DFT results

When Ni3Si2Y (No. 191) is calculated with DFT-PBEsol, the ΔHf is -0.78 eV/atom.
When As3Nb4PRh4 (No. 6) is calculated with r2SCAN+rVV10 (remark: doubtful: it includes the strain energy of another functional's geometry), the ΔHf is -0.76 eV/atom.
We ran BEEF-vdW on Co3Ru (No. 187) and found that its calculated bandgap energy is 0.00 eV.
When Be2Ge (Fm-3m) is calculated with rMS-RPBEl, the mean density of states in a window of roughly ±0.2 eV centred on EF is 0.090 states/eV per atom.
When AgAu2Sn (Cmc21) is calculated with DFT-PBEsol, the mean atomic volume is 19.0 A^3/atom.
When Se8Sr6Ta (No. 225) is calculated with SevenNet-0 (machine-learned potential) (remark: without LO-TO splitting), the ω_max(Γ) is 150 cm-1.
When C3La2V2 (No. 12) is calculated with SevenNet-l3i5 (machine-learned potential), the polycrystalline shear modulus in the Voigt-Reuss-Hill approximation is 30.67 GPa, the polycrystalline Young's modulus (Hill) is 83.93 GPa, the Poisson's ratio νH in the Hill approximation is 0.368, the longitudinal acoustic velocity (polycrystalline average) is 4.920 km s⁻¹, the shear sound speed (polycrystalline) is 2.245 km s⁻¹ and the θD from elastic constants is 297.7 K.
We ran WC on BrCsF2 (No. 166) (in the unit cell of CsClF2) and found that its electron effective mass is 1.35 m0.
When N2TeZr2 (No. 194) is calculated with DFT-r2SCAN, the cell parameter a is 3.706 angstrom, the lattice constant c is 14.09 angstrom, the mass density is 6.698 g/cm^3, the avg. NN distance rNN is 2.349 angstrom and the closest interatomic contact involving zirconium is 2.161 angstrom.
We ran DFT-r2SCAN on Mo2O6TiV (No. 146) (remark: doubtful) and found that its net spin moment is 0.31 Bohr magnetons per atom.
When ordered GaSe0.5S0.5 (No. 160) (+2% equibiaxial strain in (0001)) is calculated with GW (G₀W₀@PBEsol), the calculated minimum direct energy gap is 1.714 eV.
When CsO3RbSn2 (No. 166) is calculated with MS2, the harmonic mean of the directional hole effective masses is 0.255 m0.
When HfS4Se4Ti2Zr (No. 12) (at a pressure of 1 GPa) is calculated with PET-MAD-S 1.6+D3(BJ) (machine-learned potential), the mean atomic volume is 21.5 A^3/atom.
When NiAs-type chromium(II) sulfide (No. 194) (in the unit cell of TiS) is calculated with MS-PBEl, the mean density of states in a window of roughly ±0.2 eV centred on EF is 0.655 states/eV per atom, the mean Fermi speed is 3.747 10⁵ m/s, the spin polarization near EF is -2.52 % and the max. atomic spin moment ms is 3.293 μ_B. As measured, unstrained CrS (monoclinic, C2/c) has an ordered moment of 3.4 μB (for Cr, neutron diffraction).
When Pb3Se2Te2Zn (No. 166) is calculated with SevenNet-0 (machine-learned potential), the stiffness matrix element C11 is 26.66 GPa, the stiffness matrix element C12 is 69.59 GPa, the stiffness matrix element C13 is 37.11 GPa, the stiffness matrix element C33 is 71.08 GPa and the stiffness matrix element C44 is 20.11 GPa.
We ran DFT-PBEsol on PuPt (Cmcm) and found that its mean atomic volume is 21.7 A^3/atom.
We ran LAK on CuSb3Ti2 (No. 115) (under +5.4% shear between [100] and [001]) and found that its calculated bandgap energy is 0.00 eV.
When EuPd (No. 63) is calculated with PBEsol+SOC, the net spin moment is 3.43 Bohr magnetons per atom.
We ran DFT-PBEsol on Ba2PtCuSb2 (P-6m2) and found that its mean atomic volume is 28.7 A^3/atom.
We ran DFT-r2SCAN on Hf8Ru3Zn (P4/mmm) (remark: without LO-TO splitting) and found that its ω_max(Γ) is 186 cm-1.
We ran HSE06+BSE on La2LuO9Y3 (No. 156) (+1.6% biaxial strain in (10-10), no Poisson relaxation) and found that its n at 589 nm including e–h interaction is 2.141.
We ran mBEEF on Ag2BaSe4Si (No. 121) and found that its mean atomic volume is 27.0 A^3/atom.
We ran DFT-PBEsol on MoN4Na2Si (No. 82) and found that its compression modulus is 80 GPa.
We ran PET-MAD-S 1.6 (machine-learned potential) on Pd4Ag5 (C2/m) (+1.5% biaxial strain in the (001) plane, other dimensions held) and found that its strain energy is 5.430 meV atom⁻¹ and its average in-plane normal stress (+ tensile, − compressive) is 3.332 GPa.